First-principles data

1. the reaction CH3C* + O* → CH2C* + OH* on Ru(10-15): rev-vdW-DF2 (remark: not checked against measurements) reaction energy relative to isolated adsorbed species, without coadsorbate interactions -0.06 eV